1. NbSi2 [P3112], Zr substituting for Nb, 1 in 9: DFT-r2SCAN D(E) averaged from about 0.4 eV below to about 0.4 eV above EF 0.286 states/eV per atom